At the r2SCAN+rVV10 level, the band of the O-H stretch of weakly hydrogen-bonded OH bonded to Si (the lower in wavenumber of 2 such; one mode per cell) at the reacting site before the step O-H* + HfCp(NMe2)3 → O-Hf(NMe2)3* + CpH on Q³ α-cristobalite SiO2(101) surface (4.9 SiOH nm⁻²) (slab model with a cell area of 1.6 nm²) (remark: not checked against measurements) shows an infrared intensity (per cell, field normal to the surface) of 18 km/mol.